Calculated properties

| compound | symmetry | functional | remark | calculated energy gap [eV] |
|---|---|---|---|---|
| monoclinic CeAg2Br8 (cerium silver bromide) | C2/m | HSE06 | - | 1.96 |
| orthorhombic Rb3TlTe2 (rubidium thallium telluride) | Ibam | HSE06 | - | 1.65 |
| orthorhombic LiMg3P3O11 | Pnma | r2SCAN | - | 6.32 |
| hexagonal neptunium tribromide | P6_3/m | HSE06 | - | 3.64 |
| monoclinic Ba3PuO6 (barium plutonium oxide) | P2_1/c | r2SCAN+U | - | 1.48 |
| monoclinic HgSr2O2At2 | C2/m | r2SCAN+rVV10 | - | 2.45 |
| orthorhombic LaSrON | Pmma | HSE06 | - | 2.09 |
| V2Co3Pt | Cmmm | r2SCAN | - | 0.00 |
| cubic ZnCoAl4O8 (zinc cobalt aluminum oxide) | F-43m | HSE06 | - | 4.97 |
| orthorhombic Ba3In2MoO9 (barium indium molybdenum oxide) | Immm | HSE06 | - | 2.95 |
| K3Ho3NpS8 | R-3m | HSE06 | 4f levels left out | 2.98 |
| rhombohedral RbRhSe2 (rubidium rhodium selenide) | R-3m | HSE06 | - | 1.78 |
| orthorhombic Zr3GeN | Cmcm | r2SCAN | - | 0.00 |
| inverse trirutile Cr2WO6 | P42/mnm | HSE06 | - | 2.83 |
| monoclinic CsRbHgCl4 (cesium rubidium mercury chloride) | P2_1/m | r2SCAN+rVV10 | - | 3.21 |
| trigonal Sr9In3O2 (strontium indium oxide) | P-3m1 | r2SCAN | - | 0.00 |
| ScNiP | P21/m | HSE06 | - | 0.00 |
| orthorhombic AgMnPdO4 (silver manganese palladium oxide) | Imma | HSE06 | - | 1.41 |
| cubic intermetallic Ba12SrAg6 | Im-3 | r2SCAN | - | 0.00 |
| orthorhombic ordered Ba1.5Sr0.5Si | Pmc2_1 | HSE06 | - | 0.59 |
| rhombohedral KBa3US6 (potassium barium uranium sulfide) | R-3c | HSE06 | - | 2.73 |
| CeUPo4 | Imm2 | HSE06 | - | 0.00 |
| trigonal Ba3TeSe2 | P-3m1 | HSE06 | - | 2.41 |
| tetragonal La2CuTi3O10 (lanthanum copper titanium oxide) | I-4m2 | HSE06 | - | 3.55 |
| Ca2C2At | C2/c | HSE06 | - | 0.00 |
| orthorhombic BaAuSn2As (barium gold tin arsenide) | Cmcm | r2SCAN+rVV10 | - | 0.00 |
| AgPb2PaS5 | Cmc21 | HSE06 | - | 1.98 |
| orthorhombic MnRhGe (manganese rhodium germanide) | Pnma | r2SCAN | - | 0.00 |
| cubic Rb2AgYbCl6 (rubidium silver ytterbium chloride) | Fm-3m | HSE06 | - | 2.55 |
| KPr(CO3)2 | C2/c | HSE06 | 4f levels left out | 6.02 |
| monoclinic Rb2Pu2VSe6 (rubidium plutonium vanadium selenide) | C2/m | r2SCAN+rVV10 | - | 0.07 |
| triclinic dichloroquinacridone | P-1 | HSE06 | - | 1.95 |